First-principles data

Task: estimate the TASK result for N_O near the a-HfO2/a-InGa3Zn2O8 interface (interface 1, depth 6.4 Å into a-InGa3Zn2O8, CN(Ga) = 2, CN(In) = 1) (remark: one site in one model; shallow levels aren't counted).
Answer: thermodynamically stable charge state with E_F at the valence band maximum of amorphous InGa3Zn2O8 1 e and q(E_F = E_CBM), a-InGa3Zn2O8 -1 e